Simulation summary

| Crystal | Space group | Method | Result |
|---|---|---|---|
| monoclinic LuVAs2Cl2 | #6 | PBE+D3(BJ) | cell parameter a 6.136 angstrom; b-axis lattice constant 3.535 angstrom; cell length c 6.331 angstrom; theoretical density 5.403 g/cm³; average distance from each atom to its closest neighbor 2.457 angstrom; conventional unit cell angle β 91.50 ° |
| RuIr2NbO8 | Cmm2 | PBEsol | cell parameter a 6.443 angstrom; b-axis lattice constant 6.562 angstrom; cell length c 6.166 angstrom; theoretical density 8.998 g/cm³; average distance from each atom to its closest neighbor 1.969 angstrom |